{"compound": "InAl3P4", "space_group": "P-43m", "system": "K on Al's site, an ordered alloy", "method": "DFT (r2SCAN)", "remark": "this charge state isn't settled", "minimum K–P interatomic distance in charge state +1 [Å]": 2.84, "K dopant offset from the lattice site at q = +1 [Å]": 0.71, "minimum K–P interatomic distance in charge state 0 [Å]": 2.84, "K dopant offset from the lattice site at q = 0 [Å]": 0.65, "minimum K–P interatomic distance in charge state -1 [Å]": 2.79, "K dopant offset from the lattice site at q = -1 [Å]": 0.51}